Formula, Functional, ΔHf [eV/atom], observed
pyrite-type ruthenium(IV) sulfide, vdW-DF3-opt2, -0.68, formation enthalpy -49.2 kcal/mol (298 K)